{"compound": "phenacite-type Ge3N4", "system": "+0.8% uniaxial strain along [0001]", "method": "DFT (PBE)", "strain averaged over the two transverse directions [%]": -0.156}
{"compound": "Co3PdGeSi3", "space_group": "#146", "system": "-2.4% uniaxial strain along [0001]", "method": "DFT (PBE)", "strain averaged over the two transverse directions [%]": 0.752}
{"compound": "Mg4GeSiO8", "space_group": "#156", "system": "+1.6% uniaxial strain along [0001]", "method": "DFT (PBEsol)", "strain averaged over the two transverse directions [%]": -0.382}
{"compound": "KTiPCl", "space_group": "#160", "system": "-3% uniaxial strain along [0001]", "method": "DFT (PBEsol)", "strain averaged over the two transverse directions [%]": 0.978}
{"compound": "AuNiO2", "space_group": "#115", "system": "+3.6% uniaxial strain along [110]", "method": "DFT (PBEsol)", "strain averaged over the two transverse directions [%]": -1.472}
{"compound": "TiMoTe4", "space_group": "P-6m2", "system": "+1% uniaxial strain along [1-100]", "method": "rev-vdW-DF2", "strain averaged over the two transverse directions [%]": -0.265}
{"compound": "LiZnPO4", "space_group": "#82", "system": "+1% uniaxial strain along [001]", "method": "DFT (PBEsol)", "strain averaged over the two transverse directions [%]": -0.438}
{"compound": "In3GaSe4", "space_group": "#156", "system": "-1% uniaxial strain along [1-100]", "method": "PBE+D3(BJ)", "strain averaged over the two transverse directions [%]": 0.239}
{"compound": "NbMoN2", "space_group": "#174", "system": "-0.5% uniaxial strain along [11-20]", "method": "DFT (PBEsol)", "strain averaged over the two transverse directions [%]": 0.181}
{"compound": "Sn3Si2Ge5", "space_group": "R3m", "system": "-0.8% uniaxial strain along [0001]", "method": "DFT (PBE)", "strain averaged over the two transverse directions [%]": 0.148}
{"compound": "W3MoO12", "space_group": "#75", "system": "-2% uniaxial strain along [001]", "method": "DFT (PBE)", "strain averaged over the two transverse directions [%]": 0.352}
{"compound": "Mn6IrPd", "space_group": "P-6m2", "system": "+1.6% uniaxial strain along [0001]", "method": "DFT (PBE)", "strain averaged over the two transverse directions [%]": -0.406}
{"compound": "PtS2", "space_group": "P-3m1", "system": "-0.8% uniaxial strain along [1-100]", "method": "PBE+D3(BJ)", "strain averaged over the two transverse directions [%]": 0.352}
{"compound": "MoWAl2N4", "space_group": "#156", "system": "+1.5% uniaxial strain along [0001]", "method": "DFT (PBEsol)", "strain averaged over the two transverse directions [%]": -0.437}
{"compound": "Sc3Al2N5", "space_group": "#166", "system": "+0.75% uniaxial strain along [11-20]", "method": "DFT (PBE)", "strain averaged over the two transverse directions [%]": -0.158}
{"compound": "Nb4TaN5", "space_group": "#187", "system": "-2% uniaxial strain along [0001]", "method": "DFT (PBEsol)", "strain averaged over the two transverse directions [%]": 0.372}